First-principles data

PBEsol, quasi-harmonic to first order predicts that Ni1 P3 Si4 [Pmm2, no. 25] has a mean linear thermal expansion at 300 K by PBEsol of 3.2 10⁻⁶/K, a mean linear thermal expansion from 300 to 1000 K by PBEsol of 4.4 10⁻⁶/K, a mean Grüneisen parameter at 300 K by PBEsol of 0.52 and a thermal pressure coefficient at 300 K by PBEsol of 1.01 MPa/K.
PBEsol, quasi-harmonic to first order gives Hg4 Li3 Rh1 [Im-3m, no. 229] a mean linear thermal expansion at 300 K by PBEsol of 22.0 10⁻⁶/K, a mean Grüneisen parameter at 300 K by PBEsol of 2.09 and a thermal pressure coefficient at 300 K by PBEsol of 4.88 MPa/K.
PBEsol, quasi-harmonic to first order predicts that B2 Th1 [P6/mmm, no. 191] has a mean linear thermal expansion at 300 K by PBEsol of 6.2 10⁻⁶/K, a mean linear thermal expansion from 300 to 1000 K by PBEsol of 7.8 10⁻⁶/K and a mean Grüneisen parameter at 300 K by PBEsol of 1.25.
PBEsol, quasi-harmonic to first order gives Mg1 Yb3 [Pm-3m, no. 221] a mean linear thermal expansion at 300 K by PBEsol of 18.8 10⁻⁶/K and a mean Grüneisen parameter at 300 K by PBEsol of 0.97.
PBEsol, quasi-harmonic to first order predicts that AlP [P42/mnm] has a mean linear thermal expansion at 300 K by PBEsol of 2.5 10⁻⁶/K, a mean linear thermal expansion from 300 to 1000 K by PBEsol of 3.6 10⁻⁶/K and a mean Grüneisen parameter at 300 K by PBEsol of 0.36. Experimentally, AlP (F-43m) has a linear thermal expansion coefficient of 4.5 10⁻⁶/K (300 K).
PBEsol, quasi-harmonic to first order gives Cu2 P5 Si3 [C2, no. 5] a mean linear thermal expansion at 300 K by PBEsol of 4.7 10⁻⁶/K, a mean linear thermal expansion from 300 to 1000 K by PBEsol of 6.0 10⁻⁶/K, a mean Grüneisen parameter at 300 K by PBEsol of 0.71 and a thermal pressure coefficient at 300 K by PBEsol of 1.41 MPa/K.
PBEsol, quasi-harmonic to first order predicts that Bi1 Br1 Li2 Se2 [P-3m1, no. 164] has a mean linear thermal expansion at 300 K by PBEsol of 35.6 10⁻⁶/K, a mean Grüneisen parameter at 300 K by PBEsol of 2.08 and a thermal pressure coefficient at 300 K by PBEsol of 3.65 MPa/K.
PBEsol, quasi-harmonic to first order predicts that Al5 C6 N4 Si5 [P3m1, no. 156] has a mean linear thermal expansion at 300 K by PBEsol of 2.6 10⁻⁶/K, a mean linear thermal expansion from 300 to 1000 K by PBEsol of 4.6 10⁻⁶/K, a mean Grüneisen parameter at 300 K by PBEsol of 0.69 and a thermal pressure coefficient at 300 K by PBEsol of 1.58 MPa/K.
PBEsol, quasi-harmonic to first order gives La7 Lu1 [Fm-3m, no. 225] a mean linear thermal expansion at 300 K by PBEsol of 7.6 10⁻⁶/K, a mean linear thermal expansion from 300 to 1000 K by PBEsol of 8.3 10⁻⁶/K, a mean Grüneisen parameter at 300 K by PBEsol of 0.51 and a thermal pressure coefficient at 300 K by PBEsol of 0.66 MPa/K.
PBEsol, quasi-harmonic to first order predicts that filled skutterudite SrRu₄As₁₂ has a mean linear thermal expansion at 300 K by PBEsol of 8.6 10⁻⁶/K, a mean linear thermal expansion from 300 to 1000 K by PBEsol of 9.3 10⁻⁶/K, a mean Grüneisen parameter at 300 K by PBEsol of 1.58 and a thermal pressure coefficient at 300 K by PBEsol of 3.41 MPa/K.
PBEsol, quasi-harmonic to first order gives Ce4 Pd1 Tl12 [Im-3m, no. 229] a mean linear thermal expansion at 300 K by PBEsol of 19.3 10⁻⁶/K, a mean Grüneisen parameter at 300 K by PBEsol of 2.06 and a thermal pressure coefficient at 300 K by PBEsol of 3.39 MPa/K.
PBEsol, quasi-harmonic to first order gives C1 Sb1 Sc2 [P6₃/mmc, no. 194] a mean linear thermal expansion at 300 K by PBEsol of 13.5 10⁻⁶/K, a mean linear thermal expansion from 300 to 1000 K by PBEsol of 14.5 10⁻⁶/K, a mean Grüneisen parameter at 300 K by PBEsol of 2.06 and a thermal pressure coefficient at 300 K by PBEsol of 4.20 MPa/K.
PBEsol, quasi-harmonic to first order predicts that B2 Os2 Pr1 [Fddd, no. 70] has a mean linear thermal expansion at 300 K by PBEsol of 4.0 10⁻⁶/K, a mean linear thermal expansion from 300 to 1000 K by PBEsol of 4.9 10⁻⁶/K, a mean Grüneisen parameter at 300 K by PBEsol of 1.07, a thermal expansion along a at 300 K by PBEsol of -0.8 10⁻⁶/K, a thermal expansion along b at 300 K by PBEsol of 7.7 10⁻⁶/K and a thermal expansion along c at 300 K by PBEsol of 5.1 10⁻⁶/K.
PBEsol, quasi-harmonic to first order gives Pb3 Rh3 Sn4 [Im-3m, no. 229] a mean linear thermal expansion at 300 K by PBEsol of 12.9 10⁻⁶/K, a mean linear thermal expansion from 300 to 1000 K by PBEsol of 13.3 10⁻⁶/K, a mean Grüneisen parameter at 300 K by PBEsol of 2.00 and a thermal pressure coefficient at 300 K by PBEsol of 3.77 MPa/K.
PBEsol, quasi-harmonic to first order gives filled Re3B-type V₃PN a mean linear thermal expansion at 300 K by PBEsol of 8.8 10⁻⁶/K, a mean linear thermal expansion from 300 to 1000 K by PBEsol of 10.2 10⁻⁶/K, a mean Grüneisen parameter at 300 K by PBEsol of 1.98 and a thermal pressure coefficient at 300 K by PBEsol of 6.25 MPa/K.
PBEsol, quasi-harmonic to first order gives Al1 Mo1 Ti2 [Fm-3m, no. 225] a mean linear thermal expansion at 300 K by PBEsol of 7.3 10⁻⁶/K, a mean linear thermal expansion from 300 to 1000 K by PBEsol of 7.9 10⁻⁶/K and a mean Grüneisen parameter at 300 K by PBEsol of 1.41.
PBEsol, quasi-harmonic to first order gives Mg4 P6 Rh6 Sc1 [Im-3m, no. 229] a mean linear thermal expansion at 300 K by PBEsol of 9.3 10⁻⁶/K, a mean linear thermal expansion from 300 to 1000 K by PBEsol of 10.0 10⁻⁶/K, a mean Grüneisen parameter at 300 K by PBEsol of 1.58 and a thermal pressure coefficient at 300 K by PBEsol of 3.97 MPa/K.
PBEsol, quasi-harmonic to first order gives Al4NbCN4 [P3m1] a mean linear thermal expansion at 300 K by PBEsol of 3.8 10⁻⁶/K, a mean linear thermal expansion from 300 to 1000 K by PBEsol of 5.5 10⁻⁶/K, a mean Grüneisen parameter at 300 K by PBEsol of 0.97 and a thermal pressure coefficient at 300 K by PBEsol of 2.44 MPa/K.
PBEsol, quasi-harmonic to first order predicts that perovskite-type NdRh₃B has a mean linear thermal expansion at 300 K by PBEsol of 8.1 10⁻⁶/K, a mean linear thermal expansion from 300 to 1000 K by PBEsol of 8.9 10⁻⁶/K, a mean Grüneisen parameter at 300 K by PBEsol of 1.84 and a thermal pressure coefficient at 300 K by PBEsol of 4.61 MPa/K.
PBEsol, quasi-harmonic to first order predicts that D022 HfAl₃ has a mean linear thermal expansion at 300 K by PBEsol of 10.4 10⁻⁶/K, a mean linear thermal expansion from 300 to 1000 K by PBEsol of 11.3 10⁻⁶/K and a mean Grüneisen parameter at 300 K by PBEsol of 1.54.
PBEsol, quasi-harmonic to first order gives Hf2Ti4CN [Immm] a mean linear thermal expansion at 300 K by PBEsol of 5.9 10⁻⁶/K, a mean linear thermal expansion from 300 to 1000 K by PBEsol of 6.7 10⁻⁶/K and a mean Grüneisen parameter at 300 K by PBEsol of 1.09.
PBEsol, quasi-harmonic to first order predicts that NaCl-type LaAs has a mean linear thermal expansion at 300 K by PBEsol of 9.5 10⁻⁶/K, a mean linear thermal expansion from 300 to 1000 K by PBEsol of 9.7 10⁻⁶/K, a mean Grüneisen parameter at 300 K by PBEsol of 1.42 and a thermal pressure coefficient at 300 K by PBEsol of 2.01 MPa/K.
PBEsol, quasi-harmonic to first order predicts that cubic Laves phase HoAl₂ has a mean linear thermal expansion at 300 K by PBEsol of 11.3 10⁻⁶/K, a mean linear thermal expansion from 300 to 1000 K by PBEsol of 12.1 10⁻⁶/K and a mean Grüneisen parameter at 300 K by PBEsol of 1.46.
PBEsol, quasi-harmonic to first order gives Ca3Pd2Zn4Ga5 [Immm] a mean linear thermal expansion at 300 K by PBEsol of 19.7 10⁻⁶/K, a mean Grüneisen parameter at 300 K by PBEsol of 1.87 and a thermal pressure coefficient at 300 K by PBEsol of 4.22 MPa/K.
PBEsol, quasi-harmonic to first order predicts that Al1 Ge3 Si6 [Imm2, no. 44] has a mean linear thermal expansion at 300 K by PBEsol of 2.5 10⁻⁶/K, a mean linear thermal expansion from 300 to 1000 K by PBEsol of 3.4 10⁻⁶/K and a mean Grüneisen parameter at 300 K by PBEsol of 0.35.
PBEsol, quasi-harmonic to first order predicts that Ac3 Bi5 Ti1 [P6₃/mcm, no. 193] has a mean linear thermal expansion at 300 K by PBEsol of 14.0 10⁻⁶/K, a mean linear thermal expansion from 300 to 1000 K by PBEsol of 14.1 10⁻⁶/K, a mean Grüneisen parameter at 300 K by PBEsol of 1.74 and a thermal pressure coefficient at 300 K by PBEsol of 2.30 MPa/K.
PBEsol, quasi-harmonic to first order predicts that Ca1 Sr3 Tl12 [Im-3m, no. 229] has a mean linear thermal expansion at 300 K by PBEsol of 30.6 10⁻⁶/K, a mean Grüneisen parameter at 300 K by PBEsol of 2.23 and a thermal pressure coefficient at 300 K by PBEsol of 3.24 MPa/K.
PBEsol, quasi-harmonic to first order predicts that N4 Na1 Ti1 Zr2 [Cmmm, no. 65] has a mean linear thermal expansion at 300 K by PBEsol of 9.3 10⁻⁶/K, a mean linear thermal expansion from 300 to 1000 K by PBEsol of 10.7 10⁻⁶/K, a mean Grüneisen parameter at 300 K by PBEsol of 2.12 and a thermal pressure coefficient at 300 K by PBEsol of 6.08 MPa/K.
PBEsol, quasi-harmonic to first order gives Ga3 H1 Mo2 Ti3 [P6₃/mcm, no. 193] a mean linear thermal expansion at 300 K by PBEsol of 11.7 10⁻⁶/K, a mean linear thermal expansion from 300 to 1000 K by PBEsol of 12.8 10⁻⁶/K, a mean Grüneisen parameter at 300 K by PBEsol of 2.17 and a thermal pressure coefficient at 300 K by PBEsol of 5.81 MPa/K.
PBEsol, quasi-harmonic to first order gives Pa1 Pt1 Sn1 [F-43m, no. 216] a mean linear thermal expansion at 300 K by PBEsol of 7.6 10⁻⁶/K, a mean linear thermal expansion from 300 to 1000 K by PBEsol of 8.0 10⁻⁶/K, a mean Grüneisen parameter at 300 K by PBEsol of 1.72 and a thermal pressure coefficient at 300 K by PBEsol of 3.01 MPa/K.
PBEsol, quasi-harmonic to first order predicts that La3 Sc1 [Pm-3m, no. 221] has a mean linear thermal expansion at 300 K by PBEsol of 9.5 10⁻⁶/K, a mean linear thermal expansion from 300 to 1000 K by PBEsol of 10.3 10⁻⁶/K, a mean Grüneisen parameter at 300 K by PBEsol of 0.71 and a thermal pressure coefficient at 300 K by PBEsol of 0.96 MPa/K.
PBEsol, quasi-harmonic to first order gives Ca1 Pt1 Si3 [I4mm, no. 107] a mean linear thermal expansion at 300 K by PBEsol of 10.6 10⁻⁶/K, a mean linear thermal expansion from 300 to 1000 K by PBEsol of 11.5 10⁻⁶/K, a mean Grüneisen parameter at 300 K by PBEsol of 1.61 and a thermal pressure coefficient at 300 K by PBEsol of 3.46 MPa/K.